* interstitial C near the interface of SiO2 on 4H-SiC(11-20), 1.3 Å into the amorphous SiO2 from interface 2, bonded to 1 C + 1 H + 1 O + 1 Si at charge +2, bonded to 1 O + 2 Si at charge -2: hybrid DFT (HSE06) (remark: one site in one model; the defect moves or rebonds away from this site; this method missed its lab check) Hubbard U of the defect level, U_eff, with q = +1 as the middle charge state -0.97 eV
* interstitial O in amorphous In-Ga-Zn oxide (In:Ga:Zn = 2:1:1), at a site where it rests at charge 0 as a peroxide ion, with O bonded to Ga at 2.05 Å, In at 2.49 Å, In at 2.60 Å, and O bonded to In at 2.15 Å, In at 2.21 Å: hybrid DFT (HSE06) (remark: a learned potential made the glass; not checked against measurements, and a related check on crystals missed; a single hole may be bound too weakly; one site in one model; includes a lasting rearrangement of the glass; a lower form of another sort isn't counted) effective correlation energy U_eff -1.48 eV